Calculated properties

PdAuAg6 [P-6m2], neutral Ag interstitial, 24-atom cell; DFT-LDA; N(E) within ~0.4 eV of E$_F$ 0.281 states/eV per atom
alpha-Cr, substitutional Mn atom (MnCr), 1/32 substitution; DFT (r2SCAN) (remark: doubtful: the cells may be in different spin or electronic states, so their differences needn't come from the stated change); N(E) within ~0.4 eV of E$_F$ 0.280 states/eV per atom